Computed values

| Formula | Functional | Remark | E_segr vs the same defect in bulk NiAl (<0 = bound) [eV] |
|---|---|---|---|
| diffusion of the pair of substitutional Cu and a vacancy on Ni sites along the Σ7 (321)[-111] symmetric tilt grain boundary in CsCl-type NiAl | DFT (r2SCAN) | not checked against measurements | -0.37 |